Task: estimate the r2SCAN+rVV10 result for Zr2As2Te (R-3m).
Answer: formation enthalpy -1.10 eV atom⁻¹

Task: estimate the r2SCAN+U result for MnAlF7 (C2) (remark: the crystal is unstable).
Answer: energy cost of F2 loss 1.87 eV per molecule

Task: estimate the HSE06+D3 result for WOI2 (Pmmn).
Answer: magnetization M 0.00 μB/atom

Q: What does r2SCAN meta-GGA give for manganese rhodium hydride (Mn2Rh2H) (Cmce)?
A: The magnetization M is 1.84 μB/atom.

Task: estimate the r2SCAN meta-GGA result for nickel hydride (Ni5H4) (R-3m).
Answer: magnetization M 0.00 μB/atom

Q: What does r2SCAN meta-GGA give for MoGa2B (Cmcm)?
A: The volume is 14.7 Å^3/atom.

Task: estimate the r2SCAN meta-GGA result for Y2Cu5Bi (Pmm2).
Answer: volume 18.8 Å^3/atom

Task: estimate the derived from r2SCAN and from the RPA on formation and cohesion (on r2SCAN's orbitals) result for the Sc-Pt-Al compound ScPt3Al (Cmmm).
Answer: abs(ΔE_f(RPA) − ΔE_f(DFT)) 0.03 eV atom⁻¹

Q: What does r2SCAN+rVV10 give for PtO(SeO4) (I-4)?
A: The ρ is 6.96 g cm⁻³, the energy relative to the most stable decomposition products is 112 meV per atom and the E_coh per atom is 3.82 eV atom⁻¹.

Q: What does r2SCAN+U give for MnAuF3 (P1)?
A: The ρ is 7.23 g cm⁻³, the energy relative to the most stable decomposition products is 43 meV per atom and the DOS at E_F is 0.07 per eV per atom.

Task: estimate the r2SCAN+U result for lithium nickel ruthenium oxide (LiNiRuO4) (Imma).
Answer: volume 10.6 Å^3/atom

Task: estimate the r2SCAN+U result for nickel palladium oxide (NiPd2O3) (Pnma).
Answer: volume 11.7 Å^3/atom